Calculations on AgPd2Se4 (Fd-3m) with r²SCAN yield an unscreened plasma frequency of 2.59 eV, an RMS Fermi velocity of 3.15 ×10⁵ m/s and a product of resistivity and mean free path of 25.3 ×10⁻¹⁶ Ω m².
With r²SCAN, we obtain for CuNi2Sr (R-3m) an unscreened plasma frequency of 4.63 eV, an RMS Fermi velocity of 4.54 ×10⁵ m/s, a product of resistivity and mean free path of 12.0 ×10⁻¹⁶ Ω m², an ωp,min of 2.73 eV, a largest principal plasma frequency of 5.32 eV and a ρ0λ along the best axis of 9.06 ×10⁻¹⁶ Ω m².
Calculations on AlHf2Ir3 (P6_3/mmc) with r²SCAN yield an unscreened plasma frequency of 3.86 eV, an RMS Fermi velocity of 3.78 ×10⁵ m/s, a product of resistivity and mean free path of 13.4 ×10⁻¹⁶ Ω m², an ωp,min of 3.38 eV, a largest principal plasma frequency of 4.68 eV and a ρ0λ along the best axis of 10.2 ×10⁻¹⁶ Ω m².
Calculations on GaN4Ti8 (I4/m) with r²SCAN yield an unscreened plasma frequency of 2.67 eV, an RMS Fermi velocity of 2.60 ×10⁵ m/s, a product of resistivity and mean free path of 19.3 ×10⁻¹⁶ Ω m², an ωp,min of 1.88 eV, a largest principal plasma frequency of 3.77 eV and a ρ0λ along the best axis of 10.5 ×10⁻¹⁶ Ω m².